Computed values

Calculations on an O atom (bonded to 4 In; 3.53 Å from the defect) at interstitial H (charge +1; as a hydroxyl; nearest metals Zn at 2.5 Å, In at 2.7 Å, Ga at 3.2 Å, Ga at 3.4 Å and Zn at 3.5 Å) in InGaZnO4 in a low-density amorphous state at 5.24 g/cm³ with DFT-r2SCAN (remark: not checked against measurements; a learned potential made the glass; without the cell's charged background, about 0.2 eV higher per unit of positive charge; with the core hole its sign may differ) yield an O 1s binding energy shift without final-state effects, relative to the O average in the defect-free film of 0.37 eV and an initial-state ΔBE(O 1s) vs. the same atom without the defect of 0.04 eV.